Simulation summary

* α-cristobalite SiO2(101) surface with 4.9 single silanol groups per nm², band of the twist of CH2 bonded to C and N (2 modes per cell) at the reacting site after the step O-H* + SiMe3(NEt2) → O-SiMe2(NEt2)* + CH4, cell area 1.6 nm²: PBEsol (remark: not checked against measurements; the product may have lower forms; rough, from few k-points) I_IR per cell (in-plane, x + y) 14 km/mol